Formula  Symmetry  Functional  D(E) averaged from about 0.2 eV below to about 0.2 eV above E_F [states/eV per atom]  Mean magnitude of the group velocity on the Fermi surface [10⁵ m/s]
ScTe  #187  WC  1.394  2.460